DFT results

monoclinic potassium lithium magnesium oxide KLiMgO2 (C2/m); PBEsol; arithmetic mean of the Voigt and Reuss shear moduli: 30.22 GPa; E_VRH: 77.42 GPa; Poisson's ratio (Hill): 0.281; speed of sound (longitudinal, polycrystalline): 6.139 km/s; shear sound speed (polycrystalline): 3.387 km/s
CaIrCoSi2 (I-4m2); PET-OMat-S (machine-learned potential); arithmetic mean of the Voigt and Reuss shear moduli: 81.09 GPa; E_VRH: 200.4 GPa; c11: 235.0 GPa; c12: 86.81 GPa; c13: 74.40 GPa; c33: 202.0 GPa
hexagonal magnesium iridium copper germanide Mg4IrCuGe2 (P-6m2); MACE-MPA-0 (machine-learned potential); arithmetic mean of the Voigt and Reuss shear moduli: 41.11 GPa; E_VRH: 105.1 GPa; c11: 145.8 GPa; c12: 80.83 GPa; c13: 28.69 GPa; c33: 148.7 GPa
tetragonal Ti-Mo-Pt compound Ti2Mo2Pt (I4/mmm); PET-OMat-S (machine-learned potential); arithmetic mean of the Voigt and Reuss shear moduli: 80.08 GPa; E_VRH: 211.1 GPa; c11: 296.9 GPa; c12: 156.8 GPa; c13: 132.2 GPa; c33: 304.1 GPa